Simulation summary

DFT-r2SCAN predicts that the (11-20) surface of PdPt2NiGe2 in P3m1 (4.0 Å film) has a specific surface energy of 1.45 J/m^2. DFT-PBEsol predicts that La substituting for Sr in SrPd2Al in R-3m (1 in 8) has a substitution energy of -0.40 eV. DFT-r2SCAN predicts that silicon at the antimony position in orthorhombic Cs4Au2AsSb in Amm2, no. 38 (1 in 4) has a lattice constant a of 7.032 Å, a lattice constant b of 11.35 Å, a c lattice constant of 7.873 Å, an average distance from the impurity site to the 2 nearest atoms of 2.404 Å and an atomic volume change ΔΩ/Ω0 of -1.218 %. r2SCAN+SOC predicts that the (110) surface of Ti5Te4 in I4/m (14.3 Å film) (remark: doubtful: it includes the strain energy of another functional's geometry) has a specific surface energy of 0.40 J/m^2.